Computed values

## monoclinic HfO2 (space group P21/c), F on O's site next to Ti on Hf's site, charge -1, spin 1, on the O site with 3 Hf at a mean 2.08 Å, about C1 symmetry, nucleus: Ti with 6 O at 2.13 to 2.34 Å and 1 F at 2.22 Å, part of the defect and with the most spin
r2SCAN on HSE06 geometries results
net spin on the atom (in its Voronoi cell): 1.569 electrons

## 4H-silicon carbide, complex of scandium incorporated on the silicon sublattice and boron incorporated on the silicon sublattice, 4H polytype, charge -1, spin 1/2, on the hexagonal site of Si and the quasi-cubic site of Si, about Cs symmetry, nucleus: C with 1 B at 1.69 Å, 2 Si at 1.88 Å and 1 Sc at 2.15 Å, with the most spin
r2SCAN on HSE06 geometries results
net spin on the atom (in its Voronoi cell): 0.588 electrons

## diamond cubic silicon, complex of interstitial sodium and substitutional gold, charge -1, spin 1/2, about C1 symmetry, nucleus: Si with 4 Si at 2.35 to 2.36 Å, 5.89 Å from the atom with the most spin
r2SCAN on HSE06 geometries results
net spin on the atom (in its Voronoi cell): 0.034 electrons

## HZO (space group Pc), complex of silicon incorporated on the hafnium sublattice and silicon incorporated on the hafnium sublattice, polar orthorhombic phase, Hf and Zr in alternate (001) planes, charge +1, spin 1/2, about C1 symmetry, nucleus: Si with 5 O at 1.68 to 1.81 Å, part of the defect, 1.81 Å from the atom with the most spin
r2SCAN on HSE06 geometries results
remark: a lower, rearranged state exists
net spin on the atom (in its Voronoi cell): -0.014 electrons